According to r2SCAN+D4, BiSe2 (space group R-3m, rhombohedral) has a K0 of 39 GPa.
At the DFT (r2SCAN) level, Sm2Si2O7 (space group Fd-3m) shows a K0 of 236 GPa.
According to DFT (PBEsol), Nb3AlC2 (space group P63/mmc, hexagonal) has a K0 of 215 GPa.
At the DFT (r2SCAN) level, Ta3In (space group P4/mmm, tetragonal) shows a K0 of 170 GPa.